DFT results

crystal, space group, system, method, remark, ionization potential [eV], experiment
(11-20) CaPbS2 surface, No. 166, 8.1 Å thick layer, PBEsol, -, 4.5, -
(100) ordered Hf0.5Ti0.5O2 surface, No. 119, 5.9 Å thick layer, PBE, -, 6.6, -
(10-10) Al3AsIn3P3Sb2 surface, No. 157, 18.9 Å thick layer, B3LYP, -, 4.9, -
(001) NaCl-type BrTl surface, -, 10.2 Å thick layer, PBE, -, 5.5, -
BiSb, R3m, "(11-20) surface, 11.2 Å film", PBE, -, 4.4, -
Al2As3Ga, -, "(010) slab, ~12 Å thick ({110} of the parent cubic lattice), outermost As replaced by Sb", PBE, -, 4.6, -
TiSnS4, Imma, "(110) surface, 7.5 Å film", PBE, -, 6.0, -
α-Sn, Fd-3m, "(001) surface, 6.6 Å film, hydrogen-capped", revPBE, -, 5.0, -
zinc-blende CdTe, F-43m, "(110) surface, 6.9 Å film", PBEsol, -, 5.2, "ionisation energy 5.78 eV ((110) face, photothreshold)"
ordered In0.5Ga0.5S, No. 186, "2D slab, number of layers: 3", optB88-vdW, doubtful, 6.3, -
(0001) GeMgO3 ilmenite surface, -, 18.3 Å thick layer, PBE+rVV10L, -, 5.8, -
high-temperature clinoenstatite (MgSiO3), C2/c, "(001) surface, 7.4 Å film", PBEsol+D3(BJ), -, 5.9, -